Calculated properties

| Formula | Space group | System | Functional | Remark | Result |
|---|---|---|---|---|---|
| Heusler MnCo2Si | Fm-3m | Ir incorporated on the Mn sublattice (Ir_Mn), on 1 of 8 sublattice sites | GAM | - | DOS within ~0.4 eV of EF 0.484 states/eV per atom; electron spin polarization in an energy window around EF 16.03 %; total magnetic moment per cell 39.13 Bohr magnetons; largest local spin magnetic moment μ_spin 3.213 Bohr magnetons |
| PdCuZn2 | Fm-3m | - | HSE06 | - | DOS within ~0.4 eV of EF 0.252 states/eV per atom |
| Nb3B2 | P4/mbm | Pb incorporated on the Nb sublattice (Pb_Nb) (12-fold site), 8.33% Pb doping | HSE06 | - | DOS within ~0.4 eV of EF 0.292 states/eV per atom |
| BaSrSn2Zn2Sb4 | Cm | - | PBEsol | - | DOS within ~0.4 eV of EF 0.201 states/eV per atom; mixing enthalpy with respect to Cmc21 BaSnZnSb2 and Cmc21 SrSnZnSb2 3.281 meV per atom |
| SrMo8C9 | R3m | near configuration | r2SCAN-L | - | DOS within ~0.4 eV of EF 0.392 states/eV per atom |
| Hf3WAl8 | Cm | neutral Hf vacancy (next to 12 Al, 1 Hf and 3 W), 36-atom cell | SOGGA | - | DOS within ~0.4 eV of EF 0.392 states/eV per atom |
| Zr5CSb3 | P63/mcm | Ti incorporated on the Zr sublattice (Ti_Zr) (17-fold site), on 1 of 20 sublattice sites | PBEsol | - | DOS within ~0.4 eV of EF 0.542 states/eV per atom |
| Bi5Se8 | F-43m | - | HSE03 | doubtful: the average over energy may be far from the value at the Fermi level itself, and can even change the other way | DOS within ~0.4 eV of EF 0.251 states/eV per atom |
| La2Y3ScTe6 | P-1 | neutral La vacancy (V_La), 36-atom host supercell | PBEsol | - | DOS within ~0.4 eV of EF 0.632 states/eV per atom |
| IrPt2 | P-3m1 | Fe incorporated on the Ir sublattice (Fe_Ir), on 1 of 9 sublattice sites | PBEsol | - | DOS within ~0.4 eV of EF 1.309 states/eV per atom; electron spin polarization in an energy window around EF 2.00 %; total magnetic moment per cell 4.32 Bohr magnetons; largest local spin magnetic moment μ_spin 3.058 Bohr magnetons |
| Y4ZnAl3 | P4/mmm | Hf incorporated on the Y sublattice (Hf_Y) (next to 4 Al and 4 Zn), 12.5% Hf doping | SG4 | - | DOS within ~0.4 eV of EF 0.510 states/eV per atom |
| Ti2Pt2SSe7 | P3m1 | neutral S-on-Se antisite (site 4 of 7), 36-atom cell | r2SCAN+SOC | - | DOS within ~0.4 eV of EF 0.306 states/eV per atom |
| Pt9Zn2Sn | P4/mmm | Au incorporated on the Pt sublattice (Au_Pt) (site 1 of 4), on 1 of 18 sublattice sites | r2SCAN+rVV10 | - | DOS within ~0.4 eV of EF 0.611 states/eV per atom |
| ordered W0.875Mo0.125 | Im-3m | neutral W on the Mo site (W_Mo), 32-atom host supercell | HSE06 | - | DOS within ~0.4 eV of EF 0.331 states/eV per atom |
| MgScGa | P31m | neutral Sc vacancy (V_Sc), 27-atom host supercell | HSE06 | - | DOS within ~0.4 eV of EF 0.362 states/eV per atom |
| antiperovskite Cr3NAs | - | - | LDA | - | DOS within ~0.4 eV of EF 1.113 states/eV per atom; largest local spin magnetic moment μ_spin 0.000 Bohr magnetons |
| HfAgZn | P4/nmm | neutral interstitial Hf (Hf_i), 24-atom host supercell | optPBE-vdW | - | DOS within ~0.4 eV of EF 0.523 states/eV per atom |
| YPtNi | P31m | Co incorporated on the Ni sublattice (Co_Ni) (next to 6 Pt and 3 Y), on 1 of 9 sublattice sites | r2SCAN | - | DOS within ~0.4 eV of EF 0.640 states/eV per atom; electron spin polarization in an energy window around EF -9.53 %; total magnetic moment per cell 1.674 Bohr magnetons; largest local spin magnetic moment μ_spin 1.616 Bohr magnetons |
| Pt8Al21 | I41/a | Co incorporated on the Pt sublattice (Co_Pt) (10-fold site), on 1 of 16 sublattice sites | r2SCAN-L | - | DOS within ~0.4 eV of EF 0.215 states/eV per atom |
| Mg8Ag6Sn | R-3 | - | r2SCAN | - | DOS within ~0.4 eV of EF 0.328 states/eV per atom |
| Sr2IrNi | R3m | neutral Sr vacancy (V_Sr) (site 2 of 2), 28-atom host supercell | PBEsol | - | DOS within ~0.4 eV of EF 1.190 states/eV per atom; electron spin polarization in an energy window around EF -10.61 %; total magnetic moment per cell 1.948 Bohr magnetons; largest local spin magnetic moment μ_spin 0.200 Bohr magnetons |
| CaHfCu4Al2 | P-6m2 | W incorporated on the Hf sublattice (W_Hf), on 1 of 4 sublattice sites | HSE06 | - | DOS within ~0.4 eV of EF 0.325 states/eV per atom |
| ZrAgZn2 | Fm-3m | Mg incorporated on the Zn sublattice (Mg_Zn), on 1 of 16 sublattice sites | r2SCAN | - | DOS within ~0.4 eV of EF 0.397 states/eV per atom |
| eta-Ti4Cu2O | - | Ag incorporated on the Cu sublattice (Ag_Cu), on 1 of 8 sublattice sites | HSE06 | - | DOS within ~0.4 eV of EF 0.339 states/eV per atom; electron spin polarization in an energy window around EF -9.67 %; total magnetic moment per cell 10.45 Bohr magnetons; largest local spin magnetic moment μ_spin 0.505 Bohr magnetons |